Simulation summary

Q: What does PBEsol give for BaIrNiGa (R3m)?
A: The bulk modulus is 75 GPa.

Task: estimate the GAM result for ordered NaMg0.5Zn0.5As (P-4m2).
Answer: lowest optical phonon at the zone centre (negative if imaginary) 43.02 cm⁻¹

Q: What does HSE06 give for ordered CoGa0.5Al0.5 (Fm-3m)?
A: The calculated band gap is 0.00 eV.

Task: estimate the TM result for MoAlC (P4/nmm).
Answer: calculated band gap 0.00 eV